Calculated properties

CsIn2GaTh3Te3 (Immm)
functional: r2SCAN+rVV10
E_f: -0.9 eV/atom

zinc blende SnGe
functional: DFT (r2SCAN)
E_f: 0.0 eV/atom

Mg2Zr5N8 (F222)
functional: DFT (r2SCAN)
bulk modulus K: 195 GPa

HgZn3Te4 (I-42m), H interstitial
functional: r2SCAN, against HSE06's band edges
EC − ED: 0.49 eV
acceptor CTL w.r.t. VBM: 1.06 eV
depth ΔE of the deepest defect level from the closer of Ec and Ev: 0.49 eV
E_f(H_i⁺, EF = E_VBM): 1.03 eV